Calculated properties

interstitial hydrogen in amorphous indium gallium zinc oxide (In:Ga:Zn = 1:4:1), mean over 6 sites with 1 Ga around the site, Fermi level at the conduction band minimum, against ½H2; HSE06 (remark: a learned potential made the glass; not checked against measurements); E$_{form}$ at charge -1 (only hydride sites included at charge -1) 0.56 eV
CH on Si-terminated C54-TiSi$_{2}$(111); RPBE//rev-vdW-DF2 (remark: the same calculation in rev-vdW-DF2 missed its lab check); ΔE$_{form}$ (ref. CH$_{4}$(g) and H$_{2}$(g)) 1.54 eV
AlI2 adsorbed on Al-terminated RuAl(100); rev-vdW-DF2 (remark: this method missed its lab check); E$_{form}$ (ref. Al(s), HI(g), H$_{2}$(g)) -3.31 eV
SiH3 adsorbed on Ni/Si-terminated NiSi(111) precovered with 1.3 (Cp) per nm², 1.54 nm² cell; r2SCAN+rVV10//rev-vdW-DF2 (remark: the same calculation in rev-vdW-DF2 missed its lab check on clean surfaces); ΔE$_{form}$ (ref. SiH$_{4}$(g) and H$_{2}$(g)) -0.98 eV
CH$_{2}$CH$_{2}$I adsorbed on the Ir(111) surface; r2SCAN+rVV10//rev-vdW-DF2 (remark: the same calculation in rev-vdW-DF2 missed its lab check); formation energy E$_{f}$ with respect to gaseous CH$_{4}$, HI and H$_{2}$ 0.33 eV
cyclo[C(CH2CH3)CH2CHCHCHCH] adsorbed on Mo(111); RPBE//rev-vdW-DF2 (remark: the same calculation in rev-vdW-DF2 missed its lab check); ΔE$_{form}$ (ref. CH$_{4}$(g) and H$_{2}$(g)) 8.25 eV
Ru(CH3NC(CH2)NCH3)(Me-amd)(CO)2 adsorbed on Ru(10-11), Me-amd: N,N'-dimethylacetamidinate; RPBE//rev-vdW-DF2 (remark: the same calculation in rev-vdW-DF2 missed its lab check); formation energy relative to Ru(s), CH$_{4}$(g), NH$_{3}$(g), H$_{2}$O(g) and H$_{2}$(g) 14.37 eV
Rh(acetylacetonate)(CO) adsorbate on the Rh(111) slab, acac: acetylacetonate; RPBE//rev-vdW-DF2 (remark: the same calculation in rev-vdW-DF2 missed its lab check); formation energy taking Rh(s), CH$_{4}$(g), H$_{2}$O(g) and H$_{2}$(g) as the reference states 8.43 eV